## amorphous In-Ga-Zn-O (In:Ga:Zn = 4:2:3), O atom (bonded to 2 In and 1 Zn; to 3 In and 1 Zn without the defect; 2.50 Å from the defect) at interstitial H (charge +1; as a hydroxyl; nearest metals Zn at 2.3 Å, Zn at 2.6 Å, Zn at 2.7 Å, In at 2.8 Å and In at 2.8 Å)
HSE06 on r2SCAN geometries results
remark: such values missed their lab check; a learned potential made the glass
¹⁷O quadrupole coupling constant (C_Q): -1.92 MHz

## 3C-silicon carbide, O_{C}–Vac_{Si} center, 3C polytype, charge -1, spin 1/2, about Cs symmetry, nucleus: C with 4 Si at 1.88 to 1.91 Å, 2.94 Å from the atom with the most spin, mean of 2 alike
DD-PBE0 on HSE06 geometries results
¹³C isotropic hyperfine parameter a_iso: 15.9 MHz
anisotropic ¹³C HFC A_aniso (A∥ = A_iso + 2A_aniso): 3.83 MHz
Voronoi atomic spin population ρ: 0.035 electrons

## gas-phase reaction SiI4 + H2O → SiI3(OH) + HI
r2SCAN-D4//PBE0-D3(BJ) results
remark: not checked against measurements; the barrier from the reactants' complex may be much higher
one-step enthalpic barrier at 298 K, measured from the isolated reactants: 68.0 kJ mol⁻¹

## TiSi2 (titanium disilicide) in Cmcm, diffusion of interstitial F
r2SCAN+rVV10 on rescaled r2SCAN geometries results
remark: not checked against measurements
Em in the (010) plane (w/o ZPE): 0.43 eV
Em in the (010) plane (incl. r2SCAN ZPE): 0.41 eV